Simulation summary

Within HISS, zinc interstitial close to the amorphous Al2O3/amorphous InGa3Zn2O8 interface (1.6 Å into the amorphous Al2O3 from interface 2, bonded to 4 O at charge +2) (remark: one site in one model; shallow levels aren't counted) is found to have a stable charge across the gap of amorphous InGa3Zn2O8 of 2 e.